r2SCAN run on La12Co5Al (C2/m) finished: magnetic moment = 0.00 μB per atom
r2SCAN run on Mg2PtGa8 (P4/mmm) finished: elastic constant (C11) = 96.8 GPa, elastic constant (C12) = 43.4 GPa, elastic constant (C13) = 65.8 GPa, elastic constant (C33) = 87.1 GPa, elastic constant (C44) = 18.2 GPa, elastic constant (C66) = 3.9 GPa
r2SCAN run on Ti₂Fe₃Ge₂ (R3m) finished: states at the Fermi level per eV per atom of its element (Ti 3d) = 0.12, states at the Fermi level per eV per atom of its element (Fe 3d) = 0.38, states at the Fermi level per eV per atom of its element (Ge 4s) = 0.007, states at the Fermi level per eV per atom of its element (Ge 4p) = 0.038
r2SCAN run on UPdCu4 (F-43m) finished: field gradient Vzz (Pd) = 0.46 ×10²¹ V/m², field gradient's asymmetry (Pd) = 0.91, quadrupole coupling size (Pd) = 7.38 MHz, highest NQR line (Pd) = 1.98 MHz, field gradient Vzz (Cu) = -4.47 ×10²¹ V/m², field gradient's asymmetry (Cu) = 0.06
r2SCAN run on URh₃B (Pm3̄m) finished: density = 12.4 g/cm³
r²SCAN+rVV10 run on Rb₂NbI₅Cl (I4mm) finished: electron density of states mass = 2.0 m_e, effective density of conduction states at 300 K = 6.8e+19 per cm³, distance to the next conduction band of its spin = 0.06 eV, hole mass = 11 m_e, hole density of states mass = 7.4 m_e, effective density of valence states at 300 K = 5e+20 per cm³
r²SCAN+rVV10 run on Rb₂Ce₂ZrSe₆ (C2/m) finished: volume = 33.3 Å³ per atom
r2SCAN run on Sc₉S₂ (Cmc2₁) finished: magnetic moment = 0.00 μB per atom
r2SCAN run on Pd₃Te₂Se₆ (R3̄) finished: elastic constant (C15) = -0.8 GPa
r2SCAN run on ZnSnGe₂O₆ (C2/c) finished: electron density of states mass = 2.0 m_e, effective density of conduction states at 300 K = 7.2e+19 per cm³, distance to the next conduction band = 0.77 eV, hole mass = 3.1 m_e, hole density of states mass = 3.2 m_e, effective density of valence states at 300 K = 1.4e+20 per cm³
r2SCAN run on Hf₆PdTe₂ (P6̄2m) finished: field gradient Vzz (Pd) = 4.82 ×10²¹ V/m², field gradient's asymmetry (Pd) = 0.00, quadrupole coupling size (Pd) = 76.8 MHz, highest NQR line (Pd) = 23.1 MHz, field gradient Vzz (Te) = -5.22 ×10²¹ V/m², field gradient's asymmetry (Te) = 0.00
r2SCAN run on CsK₂IrO₄ (I4/mmm) finished: nearest neighbours (Ir–O) = 1.85 Å, nearest neighbours (Cs–O) = 2.84 Å, nearest neighbours (K–O) = 3.00 Å